r2SCAN meta-GGA predicts that wurtzite-structure AlN with 33.3% of its cation sites occupied by Gd (single-domain (0001) epitaxial film, +3% biaxial strain, alloy modeled by one Al$_{32}$Gd$_{16}$N$_{48}$ SQS) (remark: not checked against measurements) has a second-order elastic constant C11 of 218 GPa, a second-order elastic constant C12 of 102 GPa, a second-order elastic constant C13 of 106 GPa, a second-order elastic constant C33 of 210 GPa and a second-order elastic constant C44 of 84 GPa.